Simulation summary

| crystal | symmetry | system | functional | remark | separation of the tantalum–nitrogen neighbours most extended by the load at 0% applied tensile strain [Å] | separation of the tantalum–nitrogen neighbours most extended by the load at 1% applied tensile strain [Å] | separation of the tantalum–nitrogen neighbours most extended by the load at 2.5% applied tensile strain [Å] | separation of the tantalum–nitrogen neighbours most extended by the load at 5% applied tensile strain [Å] | separation of the tantalum–nitrogen neighbours most extended by the load at 6.2% applied tensile strain [Å] | separation of the tantalum–nitrogen neighbours most extended by the load at 6.9% applied tensile strain [Å] |
|---|---|---|---|---|---|---|---|---|---|---|
| TaN | Fm-3m, cubic | stretched along [110], otherwise unconstrained | r2SCAN meta-GGA | in r2SCAN the structure is unstable, or nearly so, even before it's strained | 2.198 | 2.200 | 2.206 | 2.217 | 2.223 | 2.226 |